wurtzite gallium nitride, Sn_Ga–Fe_Ga pair, charge 0, spin 2, about Cs symmetry, nucleus: Ga with 4 N at 1.92 to 1.96 Å, 3.26 Å from the atom with the most spin, mean of 2 alike
functional: DD-PBE0 on HSE06 geometries
e²qQ/h for ⁶⁹Ga: 6.26 MHz
site spin magnetisation (Voronoi-cell integration): 0.004 electrons

β-Ga2O3 (space group C2/m), Al on Ga's site next to Zn on Ga's site, charge 0, spin 1/2, on the Ga site with 4 O at a mean 1.84 Å and the Ga site with 6 O at a mean 2.00 Å, about C1 symmetry, nucleus: Ga with 4 O at 1.83 to 1.87 Å, 3.26 Å from the atom with the most spin
functional: r2SCAN on HSE06 geometries
e²qQ/h for ⁶⁹Ga: 19.0 MHz
site spin magnetisation (Voronoi-cell integration): -0.002 electrons